Calculated properties

Pt$_{3}$Cu in P4/mmm / vdW-DF3-opt2 / DOS within ~0.2 eV of E$_{F}$: 1.429 states/eV per atom / average electron speed at the Fermi level: 3.290 10⁵ m/s
LaAgIn$_{5}$ in P4/mmm, neutral La$_{Ag}$ center, vs. pure elements, 28 atoms/cell / MACE-MPA-0 (machine-learned potential) / formation energy: 1.60 eV
Ba2LaTaO6 in C2/m, P substituting for O (4-fold site), 1 in 24 / DFT-r2SCAN / cell spin magnetic moment: 1 μB / maximum local spin moment: 0.456 μB
MoMn2Ga in P4/mmm, (110) surface, 8.4 Å film / WC (remark: doubtful: it includes the strain energy of another functional's geometry) / surface energy: 2.00 J m-2
SrCaGe$_{2}$N$_{2}$ in P2$_{1}$/m / PET-OMat-S (machine-learned potential) / volume: 17.5 Å³ per atom
Mn$_{2}$IrCo$_{2}$CuAl$_{2}$ in P$\bar{4}$m2 / DFT-r2SCAN / total magnetic moment per atom: 1.23 μB/atom
SrCa$_{11}$ in P4/mmm, Ba$_{Ca}$ center (site 3 of 5), sublattice concentration 1/22 / AM05 (remark: doubtful: it includes the strain energy of another functional's geometry) / substitutional energy: 0.29 eV
In$_{3}$Ga$_{3}$S$_{2}$Te$_{4}$ in Cm / DD-r²SCANH / calculated largest energy gap near the Fermi level: 1.972 eV / calculated energy gap between occupied and unoccupied states: 1.972 eV
Mn2Fe in C2/c / MACE-MPA-0 (machine-learned potential) / lowest zone-centre optic mode frequency (negative when imaginary): 133.5 cm^-1
Ta$_{3}$W$_{2}$Mo(110) surface in P4/mmm, 4.5 Å thick layer / vdW-DF-cx / vacuum work function: 4.42 eV
Ca3Pd2As4 in C2/m / DFT (LDA) (remark: doubtful: it includes the strain energy of another functional's geometry) / formation energy: -0.93 eV atom⁻¹
BaAg3In, (100) film, about 8 Å thick / HSEsol+SOC / DOS within ~0.2 eV of E$_{F}$: 0.530 states/eV per atom
BaCaF$_{2}$ in R$\bar{3}$m / r²SCAN+SOC / volume: 26.3 Å³ per atom
WMoS$_{2}$Te$_{2}$, As$_{S}$ center (next to 1 Mo and 2 W) in a sheet, sublattice concentration 1/12 / DFT-PBEsol / substitutional energy: 1.95 eV
Ti$_{2}$Ir$_{2}$Co$_{2}$GaAl in P$\bar{4}$m2, Mn$_{Ti}$ center (site 1 of 2), sublattice concentration 1/8 / DFT-PBEsol / DOS within ~0.4 eV of E$_{F}$: 0.450 states/eV per atom / spin polarization P close to the Fermi level: 48.20 % / cell spin magnetic moment: 11 μB / maximum local spin moment: 3.213 μB
rock-salt lithium iodide(110) surface, 8.4 Å thick layer / DFT-HSE06 / average nearest-neighbour interatomic distance: 2.740 angstrom / separation of the film's two opposite outermost atomic planes: 6.725 angstrom / min. internuclear distance: 2.713 angstrom
Sc$_{4}$CSe$_{3}$ in Cmmm, neutral Se$_{i}$ center, vs. pure elements, 32 atoms/cell / r²SCAN+D3(BJ)-ATM / formation energy: 2.02 eV
CdZn$_{2}$S$_{2}$Se(11$\bar{2}$0) surface in R3m, 7.9 Å thick layer / MVS / E$_{vac}$ − E$_{VBM}$: 6.43 eV
Zr$_{4}$HF$_{3}$ in I$\bar{4}$2m / DFT-PBEsol (remark: doubtful: the cell and its end members may not have kept one structure) / formation energy referenced to the P42/mmc phases of ZrH and ZrF: -78.06 meV atom⁻¹
CaFe$_{2}$Si$_{2}$(101) surface in I4/mmm, 7.2 Å thick layer / DFT-r2SCAN / total magnetic moment per atom: 0.77 μB/atom
Hf$_{2}$TaTe$_{6}$ in C2/m / r²SCAN+D3(BJ) / DOS within ~0.4 eV of E$_{F}$: 0.418 states/eV per atom
ZrSnTe2S2, sheet / MS-B86bl / DOS within ~0.4 eV of E$_{F}$: 0.199 states/eV per atom
magnesium orthosilicate in Cmc2$_{1}$, Ru$_{Si}$ center, sublattice concentration 1/6 / DFT-HSE06 / substitutional energy: 5.07 eV
SrZnO2 in P3121 / DFT-PBEsol / conduction-band effective mass: 0.36 m₀